With an optimally tuned hybrid (PBE-based, with a spin-orbit correction), we obtain for trigonal SrPb₂I₆ in P3̄1m a calculated Eg,dir − Eg,fund (OT hybrid functional) of 0.00 eV.
With HSE06, we obtain for orthorhombic CaMgTe₂ in Pmc2₁ a calculated direct band gap of 2.16 eV.
Calculations on trigonal SrMg₂Sb₂ in P3̄m1 with DD-r²SCANH with spin-orbit coupling yield an energy by which the lowest direct gap exceeds the band gap with the DD-r2SCANH functional of 0.80 eV.
With PBEsol, we obtain for triclinic RbNbBr₂Cl₄ in P1̄ a density of 3.38 g/cm³.
Calculations on rhombohedral MgAl₂S₄ (magnesium thioaluminate) in R3̄m with r²SCAN+rVV10, averaged at 300 K yield an avg. mh* of 2.35 m_0.
With r2SCAN, we obtain for cubic LiCaF₃ in Pm3̄m an electronic dielectric constant of 2.33, a frequency of the lowest-lying optical mode of -42 cm^-1 and a highest Γ-point phonon frequency including LO–TO splitting of 669 cm^-1.
Calculations on LaCoN3 in C2/m with DD-r²SCANH with spin-orbit coupling yield an energy by which the lowest direct gap exceeds the band gap with the DD-r2SCANH functional of 0.09 eV.
With r²SCAN+rVV10, we obtain for PdBr4Cl2 in Immm a magnetic moment per atom of 0.00 μ_B/atom.
With r2SCAN, we obtain for MoAlB4 in P6/mmm an enthalpy of formation of -0.18 eV atom⁻¹.
Calculations on orthorhombic Ge₂N₃H in Cmc2₁ with r²SCAN, of the electrons alone yield a RI of 2.054 and an optical birefringence of 0.028.
Calculations on cubic Lu₂Si₂O₇ (lutetium disilicate) in Fd3̄m with r2SCAN (remark: without LO-TO splitting) yield a highest optical phonon frequency at Γ of 808 cm^-1.
Calculations on tetragonal MgRuAs in P4/nmm with r2SCAN yield a phonon-limited resistivity at 300 K along the most conductive direction (r2SCAN) of 57.87 uOhm cm.